First-principles data

DFT-r2SCAN run on wurtzite ZnO in P63mc, temperature: 300 finished: max. principal κL (300 K, BTE, r2SCAN) = 53.16 W/(m K), direction-averaged phonon thermal conductivity of the isotopically pure crystal at 300 K from the Boltzmann transport equation with r2SCAN = 53.21 W/(m K), proportion of heat-carrying phonon scattering due to four-phonon interactions in an r2SCAN BTE calculation at 300 K = 14.5 %, thermal-conductivity-weighted median phonon mean free path at 300 K from r2SCAN BTE calculations = 118.0 nm, phononic thermal conductivity κph parallel to the crystallographic a axis at 300 K from the BTE at the r2SCAN level = 45.47 W/(m K), κL along b at 300 K (r2SCAN, phonon BTE) = 45.47 W/(m K) [expt.: thermal conductivity = 60 W/(m K) (wurtzite, in the basal plane)]
DFT-r2SCAN run on orthorhombic RbWSbO6 in Ima2, orthorhombic, temperature: 300 finished: max. principal κL (300 K, BTE, r2SCAN) = 2.43 W/(m K), direction-averaged phonon thermal conductivity of the isotopically pure crystal at 300 K from the Boltzmann transport equation with r2SCAN = 2.06 W/(m K), proportion of heat-carrying phonon scattering due to four-phonon interactions in an r2SCAN BTE calculation at 300 K = 16.0 %, thermal-conductivity-weighted median phonon mean free path at 300 K from r2SCAN BTE calculations = 3.5 nm, phononic thermal conductivity κph parallel to the crystallographic a axis at 300 K from the BTE at the r2SCAN level = 2.43 W/(m K), κL along b at 300 K (r2SCAN, phonon BTE) = 1.86 W/(m K)
r2SCAN+rVV10 run on rhombohedral Mg4TeSe3 in R3m, rhombohedral finished: max. principal κL (300 K, BTE, r2SCAN) = 13.35 W/(m K)
DFT-r2SCAN run on tetragonal TaBO4 in I4_1/amd, tetragonal, temperature: 300, grain: 20 finished: max. principal κL (300 K, BTE, r2SCAN) = 51.97 W/(m K), direction-averaged phonon thermal conductivity of the isotopically pure crystal at 300 K from the Boltzmann transport equation with r2SCAN = 46.26 W/(m K), proportion of heat-carrying phonon scattering due to four-phonon interactions in an r2SCAN BTE calculation at 300 K = 2.3 %, thermal-conductivity-weighted median phonon mean free path at 300 K from r2SCAN BTE calculations = 188.9 nm, phononic thermal conductivity κph parallel to the crystallographic a axis at 300 K from the BTE at the r2SCAN level = 43.16 W/(m K), κL along b at 300 K (r2SCAN, phonon BTE) = 43.16 W/(m K)
DFT-r2SCAN run on trigonal AlSi3C3N in P3m1, trigonal, temperature: 300 finished: max. principal κL (300 K, BTE, r2SCAN) = 351.04 W/(m K), direction-averaged phonon thermal conductivity of the isotopically pure crystal at 300 K from the Boltzmann transport equation with r2SCAN = 329.72 W/(m K), proportion of heat-carrying phonon scattering due to four-phonon interactions in an r2SCAN BTE calculation at 300 K = 1.3 %, thermal-conductivity-weighted median phonon mean free path at 300 K from r2SCAN BTE calculations = 530.2 nm, phononic thermal conductivity κph parallel to the crystallographic a axis at 300 K from the BTE at the r2SCAN level = 351.04 W/(m K), κL along b at 300 K (r2SCAN, phonon BTE) = 351.04 W/(m K)
r2SCAN+rVV10 run on tetragonal magnesium zinc sulfide MgZn4S5 in I-4, tetragonal, temperature: 300 finished: max. principal κL (300 K, BTE, r2SCAN) = 21.27 W/(m K), direction-averaged phonon thermal conductivity of the isotopically pure crystal at 300 K from the Boltzmann transport equation with r2SCAN = 21.89 W/(m K), proportion of heat-carrying phonon scattering due to four-phonon interactions in an r2SCAN BTE calculation at 300 K = 13.2 %, thermal-conductivity-weighted median phonon mean free path at 300 K from r2SCAN BTE calculations = 304.3 nm, phononic thermal conductivity κph parallel to the crystallographic a axis at 300 K from the BTE at the r2SCAN level = 21.27 W/(m K), κL along b at 300 K (r2SCAN, phonon BTE) = 21.27 W/(m K)
DFT-r2SCAN run on Be2SiO4 in I-42d, temperature: 300, grain: 20 finished: max. principal κL (300 K, BTE, r2SCAN) = 85.63 W/(m K), direction-averaged phonon thermal conductivity of the isotopically pure crystal at 300 K from the Boltzmann transport equation with r2SCAN = 86.28 W/(m K), proportion of heat-carrying phonon scattering due to four-phonon interactions in an r2SCAN BTE calculation at 300 K = 2.0 %, thermal-conductivity-weighted median phonon mean free path at 300 K from r2SCAN BTE calculations = 124.4 nm, phononic thermal conductivity κph parallel to the crystallographic a axis at 300 K from the BTE at the r2SCAN level = 85.63 W/(m K), κL along b at 300 K (r2SCAN, phonon BTE) = 85.63 W/(m K)
r2SCAN+rVV10 run on cubic Sn3Ge4Si in P-43m, cubic, temperature: 300 finished: max. principal κL (300 K, BTE, r2SCAN) = 26.42 W/(m K), direction-averaged phonon thermal conductivity of the isotopically pure crystal at 300 K from the Boltzmann transport equation with r2SCAN = 28.94 W/(m K), proportion of heat-carrying phonon scattering due to four-phonon interactions in an r2SCAN BTE calculation at 300 K = 11.3 %, thermal-conductivity-weighted median phonon mean free path at 300 K from r2SCAN BTE calculations = 359.6 nm, phononic thermal conductivity κph parallel to the crystallographic a axis at 300 K from the BTE at the r2SCAN level = 26.42 W/(m K), κL along b at 300 K (r2SCAN, phonon BTE) = 26.42 W/(m K)
r2SCAN+rVV10 run on tetragonal thallium magnesium tin telluride Tl2MgSnTe4 in I-42m, tetragonal, temperature: 300 finished: max. principal κL (300 K, BTE, r2SCAN) = 0.55 W/(m K), direction-averaged phonon thermal conductivity of the isotopically pure crystal at 300 K from the Boltzmann transport equation with r2SCAN = 0.37 W/(m K), proportion of heat-carrying phonon scattering due to four-phonon interactions in an r2SCAN BTE calculation at 300 K = 28.9 %, thermal-conductivity-weighted median phonon mean free path at 300 K from r2SCAN BTE calculations = 3.6 nm, phononic thermal conductivity κph parallel to the crystallographic a axis at 300 K from the BTE at the r2SCAN level = 0.27 W/(m K), κL along b at 300 K (r2SCAN, phonon BTE) = 0.27 W/(m K)
DFT-r2SCAN run on monoclinic magnesium aluminum fluoride Mg2AlF7 in C2/m, monoclinic, temperature: 300, grain: 20 finished: max. principal κL (300 K, BTE, r2SCAN) = 12.06 W/(m K), direction-averaged phonon thermal conductivity of the isotopically pure crystal at 300 K from the Boltzmann transport equation with r2SCAN = 7.58 W/(m K), proportion of heat-carrying phonon scattering due to four-phonon interactions in an r2SCAN BTE calculation at 300 K = 10.7 %, thermal-conductivity-weighted median phonon mean free path at 300 K from r2SCAN BTE calculations = 20.1 nm, phononic thermal conductivity κph parallel to the crystallographic a axis at 300 K from the BTE at the r2SCAN level = 3.48 W/(m K), κL along b at 300 K (r2SCAN, phonon BTE) = 12.06 W/(m K)
DFT-r2SCAN run on monoclinic RbCa2Y3In2Te8 in C2/m, monoclinic, temperature: 300 finished: max. principal κL (300 K, BTE, r2SCAN) = 1.55 W/(m K), direction-averaged phonon thermal conductivity of the isotopically pure crystal at 300 K from the Boltzmann transport equation with r2SCAN = 1.40 W/(m K), r2SCAN four-phonon scattering fraction for heat-carrying modes at 300 K = 14 %, thermal-conductivity-weighted median phonon mean free path at 300 K from r2SCAN BTE calculations = 15.2 nm, phononic thermal conductivity κph parallel to the crystallographic a axis at 300 K from the BTE at the r2SCAN level = 1.50 W/(m K), κL along b at 300 K (r2SCAN, phonon BTE) = 1.42 W/(m K)
DFT-r2SCAN run on B3 BeS finished: max. principal κL (300 K, BTE, r2SCAN) = 149.78 W/(m K)